Q: What does ωB97X-D3(BJ) give for gaseous CFI2⁺ (singlet, cation of: fluorodiiodomethyl radical)?
A: The Hirshfeld charge on C is 0.11 e, the Hirshfeld charge on F is 0.06 e and the Hirshfeld charge per I atom is 0.41 e.

Task: estimate the ωB97X-D3(BJ) result for gaseous CH2⁺ (doublet, cation of: methylene).
Answer: Hirshfeld charge on C 0.58 e, Hirshfeld charge per H atom 0.21 e, Hirshfeld atomic spin population of carbon 0.90 and spin population (Hirshfeld) of each hydrogen atom 0.05

Q: What does ωB97X-D3(BJ) give for gaseous CHFBr⁺ (singlet, cation of: bromofluoromethyl radical)?
A: The Hirshfeld charge on C is 0.29 e, the Hirshfeld charge on H is 0.16 e, the Hirshfeld charge on F is 0.11 e and the Hirshfeld charge on Br is 0.44 e.

Task: estimate the ωB97X-D3(BJ) result for gaseous CF2Br2 (name: dibromodifluoromethane).
Answer: Hirshfeld charge on C 0.13 e, Hirshfeld charge per F atom -0.07 e and Hirshfeld charge per Br atom 0.00 e

Q: What does ωB97X-D3(BJ) give for gaseous CHF2Br⁺ (doublet, cation of: bromodifluoromethane)?
A: The Hirshfeld charge on C is 0.30 e, the Hirshfeld charge on H is 0.14 e, the Hirshfeld charge per F atom is 0.05 e, the Hirshfeld charge on Br is 0.46 e, the Hirshfeld atomic spin population of carbon is 0.00 and the Hirshfeld atomic spin population of hydrogen is 0.00.

Task: estimate the ωB97X-D3(BJ) result for gaseous CClBr⁺ (doublet, cation of: bromochloromethylene).
Answer: Hirshfeld charge on C 0.16 e, Hirshfeld charge on Cl 0.38 e, Hirshfeld charge on Br 0.46 e, Hirshfeld atomic spin population of carbon 0.62, Hirshfeld atomic spin population of chlorine 0.19 and Hirshfeld atomic spin population of bromine 0.19

Task: estimate the ωB97X-D3(BJ) result for gaseous CCl3Br⁺ (doublet, in loosely held pieces, cation of: bromotrichloromethane).
Answer: Hirshfeld charge on C 0.14 e, Hirshfeld charge per Cl atom 0.27 e, Hirshfeld charge on Br 0.06 e, Hirshfeld atomic spin population of carbon 0.00, spin population (Hirshfeld) of each chlorine atom 0.00 and Hirshfeld atomic spin population of bromine 1.00

Task: estimate the ωB97X-D3(BJ) result for gaseous CH2FCl⁺ (doublet, cation of: chlorofluoromethane).
Answer: Hirshfeld charge on C 0.15 e, Hirshfeld charge per H atom 0.15 e, Hirshfeld charge on F 0.02 e, Hirshfeld charge on Cl 0.52 e, Hirshfeld atomic spin population of carbon 0.10 and spin population (Hirshfeld) of each hydrogen atom 0.07

Q: What does ωB97X-D3(BJ) give for gaseous CHCl3⁺ (doublet, cation of: trichloromethane)?
A: The Hirshfeld charge on C is 0.07 e, the Hirshfeld charge on H is 0.12 e, the least positive Hirshfeld charge at a single Cl center is 0.15 e, the most positive chlorine Hirshfeld atomic charge is 0.33 e, the Hirshfeld atomic spin population of carbon is 0.02 and the Hirshfeld atomic spin population of hydrogen is 0.00.

Task: estimate the ωB97X-D3(BJ) result for gaseous CF3⁻ (singlet, anion of: trifluoromethyl radical).
Answer: Hirshfeld charge on C -0.25 e and Hirshfeld charge per F atom -0.25 e

Q: What does ωB97X-D3(BJ) give for gaseous CHBrI (name: bromoiodomethyl radical)?
A: The Hirshfeld charge on C is -0.13 e, the Hirshfeld charge on H is 0.06 e, the Hirshfeld charge on Br is 0.01 e, the Hirshfeld charge on I is 0.05 e, the Hirshfeld atomic spin population of carbon is 0.66 and the Hirshfeld atomic spin population of hydrogen is 0.04.

Task: estimate the ωB97X-D3(BJ) result for gaseous H2CS⁺ (doublet, cation of: thioformaldehyde).
Answer: Hirshfeld charge on C 0.12 e, Hirshfeld charge on S 0.56 e, Hirshfeld charge per H atom 0.16 e, Hirshfeld atomic spin population of carbon 0.01, Hirshfeld atomic spin population of sulfur 0.91 and spin population (Hirshfeld) of each hydrogen atom 0.04